Compound  Symmetry  System  Theory  Remark  Result
cubic indium sesquioxide  -  oxygen-site vacancy, charge state 0  DFT (r2SCAN)  such values missed their lab check, which had only other elements; this charge is never the stable one in HSE06  initial-state In 3d BE shift vs. pristine bulk (one atom, 2.1 Å from defect center) 0.40 eV; initial-state In 3d BE shift vs. pristine bulk (one atom, 2.2 Å from defect center) 0.41 eV; mean initial-state In 3d binding energy shift of 2 atoms at 2.3 Å from the defect centre, relative to the pristine crystal 0.34 eV
zinc-blende InP  F-43m  C on P's site, charge -1  DFT (r2SCAN)  such values missed their lab check, which had only other elements; one k-point can split like atoms by about 0.3 eV  mean initial-state In 3d binding energy shift of 4 atoms at 2.2 Å from the defect centre, relative to the pristine crystal -0.47 eV; mean initial-state P 2p binding energy shift of 12 atoms at 4.1 Å from the defect centre, relative to the pristine crystal -0.28 eV